zinc-blende gallium arsenide, H interstitial adjacent to a Cu-for-Ga substitution (H_i–Cu_Ga), charge -1, atom: As with 1 H at 1.54 Å and 3 Ga at 2.45 Å, 1.5 Å from the defect | HSE06 ΔSCF on r2SCAN geometries (remark: such values missed their lab check; one k-point can split like atoms by about 0.3 eV) | change in arsenic 3d binding energy from its perfect-crystal value 0.13 eV